Simulation summary

- MoPt3Cu2 in P4/mmm, (101) surface, 10.7 Å film: vdW-DF work function 4.93 eV
- tetragonal Cu₃Pt₄W(100) surface in No. 139, slab thickness = 3.9 Å: BEEF-vdW work function 5.31 eV
- Co₉Nb₂Ta, slab cut parallel to the (0001) plane, slab thickness of about 12 Å, surface indexed in the ordered cell: HSE (remark: doubtful) work function 4.89 eV
- monoclinic Sn₄Au₄Cu₃Ag(010) surface in No. 12, slab thickness = 6.5 Å: GGA-PBEsol (remark: doubtful: the k-mesh, or the interpolation on it, may be too coarse) work function 4.47 eV